DFT results

initially bare tetragonal SrTiO3(001), TiO2-ended, after replacing 5.0 O per nm² by S, surface unit cell of 1.21 nm² by r2SCAN+rVV10 (remark: a rebuilt layer, which a real surface needn't reach) => E_vac(modified) − E_vac(unmodified), each relative to the potential deep in the slab 0.85 eV